- Sc5As4S in Immm: rMS-RPBEl (remark: doubtful: it includes the strain energy of another functional's geometry) formation energy -1.52 eV per atom
- Ta5Al3C in P-31m, Zn atom occupying an Al lattice site, sublattice concentration 1/18: BEEF-vdW density of states within about 0.4 eV of the Fermi level 0.427 states/eV per atom
- TaMo2ReSe8 in Pmm2: DFT-LDA calculated band gap 0.00 eV
- La2Pd2Au3 in C2/m, (001) surface, 6.7 Å film: r2SCAN+SOC surface energy 1.22 J/m²
- (11-20)-oriented Bi2Sb2Te3 surface in R-3m, film thickness 4.4 Å: rSCAN (remark: doubtful) work function 4.33 eV
- V3Ru4Zn in R-3m, (11-20) surface, 6.3 Å film: HSE calculated band gap 0.00 eV
- Lu2TaNbO8 in P2: r²SCAN volume 11.9 Å³ per atom
- CrZr2TaC4 in Cmmm, neutral C vacancy (next to 1 Cr, 1 Ta and 4 Zr), 32-atom cell: r²SCAN density of states within about 0.4 eV of the Fermi level 0.233 states/eV per atom, spin polarisation near the Fermi level 20.19 %, net spin moment of the cell 9.729 μB, largest spin moment on one atom 2.457 μB
- Cs3RbCd2Pb2 in Pm, neutral Pb vacancy (site 2 of 2), 32-atom cell, from the pure elements: r2SCAN+rVV10 (remark: doubtful) formation energy 1.91 eV
- La2Pt3AgSi4 in P-4m2, neutral Si monovacancy (site 2 of 3), 40 atoms per supercell, pure elements as reference: GGA-PBEsol formation energy 2.21 eV
- RuIrCu2Al8 in C222, Pb atom occupying an Al lattice site (next to 11 Al, 2 Cu, 1 Ir and 1 Ru), sublattice concentration 1/24: r²SCAN lattice constant a 5.032 Å, lattice constant b 8.427 Å, lattice constant c 8.723 Å, mean distance from the doped site to its 15 nearest neighbours 3.080 Å, change in volume per atom 2.170 %
- (10-10)-oriented MgYAu2 surface in P63/mmc, film thickness 8.0 Å: GGA-PBEsol (remark: doubtful) density of states within about 0.2 eV of the Fermi level 0.676 states/eV per atom